We ran r²SCAN on PtCo2TlO6 (space group Cmcm) (remark: the magnetic order is undecided) and found that its largest atomic magnetic moment is 0.33 μB, its magnetization is 0.00 T, its absolute spin polarisation at the Fermi level is 0.00 % and its lowest energy among non-FM spin configurations, referenced to FM is -1 meV per magnetic atom.
We ran r2SCAN+U on PbMo3O6(PO4)2 (space group P21/m) and found that its largest atomic magnetic moment is 0.40 μB, its magnetization is 0.00 T and its lowest energy among non-FM spin configurations, referenced to FM is -54 meV per magnetic atom.
When Ta7Ag8TeF48 (space group Amm2) is calculated with r²SCAN (remark: the magnetic order is undecided), the largest atomic magnetic moment is 0.13 μB and the magnetization is 0.01 T.
When In7Pd16La6 (space group Fm-3m) is calculated with r²SCAN (remark: the magnetic order is undecided), the largest atomic magnetic moment is 0.04 μB, the magnetization is 0.02 T and the absolute spin polarisation at the Fermi level is 3 %.
When AuNi12Mn3 (space group P4/mmm) is calculated with r²SCAN, the largest atomic magnetic moment is 3.57 μB, the magnetization is 1.20 T, the absolute spin polarisation at the Fermi level is 58 % and the lowest energy among non-FM spin configurations, referenced to FM is 26 meV per magnetic atom.
We ran r²SCAN on Fe4NiTe4 (space group I4/m) and found that its largest atomic magnetic moment is 3.01 μB, its magnetization is 0.00 T, its absolute spin polarisation at the Fermi level is 0.00 % and its lowest energy among non-FM spin configurations, referenced to FM is -88 meV per magnetic atom.
When NbTa16Al7O48 (space group Fmmm) is calculated with r²SCAN, the largest atomic magnetic moment is 0.48 μB and the magnetization is 0.06 T.
We ran r2SCAN+U on CrMn4O8 (space group C2/m) and found that its largest atomic magnetic moment is 4.15 μB, its magnetization is 0.00 T and its lowest energy among non-FM spin configurations, referenced to FM is -16 meV per magnetic atom.
When YGe (space group I41/amd) is calculated with r²SCAN (remark: the magnetic order is undecided), the largest atomic magnetic moment is 0.06 μB, the magnetization is 0.04 T, the absolute spin polarisation at the Fermi level is 21 % and the lowest energy among non-FM spin configurations, referenced to FM is 2 meV per magnetic atom.
When Ta3Sc6C8 (space group P-31m) is calculated with r²SCAN (remark: the magnetic order is undecided), the largest atomic magnetic moment is 0.03 μB, the magnetization is 0.05 T and the absolute spin polarisation at the Fermi level is 16 %.
When GdLi2SiN3 (space group C2/m) is calculated with r2SCAN+rVV10, the largest atomic magnetic moment is 6.85 μB, the magnetization is 0.00 T and the lowest energy among non-FM spin configurations, referenced to FM is -1 meV per magnetic atom.
We ran r2SCAN+U on TiGe2V2O10 (space group P42/mnm) and found that its largest atomic magnetic moment is 0.83 μB, its magnetization is 0.00 T and its lowest energy among non-FM spin configurations, referenced to FM is -2 meV per magnetic atom.
When Co7Fe (space group Fm-3m) is calculated with r²SCAN, the largest atomic magnetic moment is 2.93 μB, the magnetization is 2.06 T, the absolute spin polarisation at the Fermi level is 59 % and the lowest energy among non-FM spin configurations, referenced to FM is 182 meV per magnetic atom.
We ran r²SCAN on NiCo5Ta2 (space group Amm2) and found that its largest atomic magnetic moment is 0.90 μB, its magnetization is 0.35 T, its absolute spin polarisation at the Fermi level is 62 % and its lowest energy among non-FM spin configurations, referenced to FM is 7.8 meV per magnetic atom.
When Ni3Co2Te (space group P63/m) is calculated with r²SCAN, the largest atomic magnetic moment is 2.08 μB, the magnetization is 0.77 T, the absolute spin polarisation at the Fermi level is 34 % and the lowest energy among non-FM spin configurations, referenced to FM is 16 meV per magnetic atom.
When CoBiBa2O6 (space group I4/mmm) is calculated with r2SCAN+U, the largest atomic magnetic moment is 2.86 μB, the magnetization is 0.00 T and the lowest energy among non-FM spin configurations, referenced to FM is -120 meV per magnetic atom.